First-principles data

Calculations on tetragonal CaLi2 in I4/mmm, tetragonal with AM05 yield a min. optical phonon freq. at Γ (imag. as negative) of 183.9 cm^-1.
Calculations on hexagonal AlBNP in P-6m2, hexagonal (+3% axial strain along [11-20] at fixed cross-section) with PBE+D3(BJ) yield an avg. NN distance r_NN of 1.841 Å, a shortest center-to-vertex distance in the B coordination polyhedron of 1.838 Å and a d_max from B to its first coordination shell of 1.857 Å.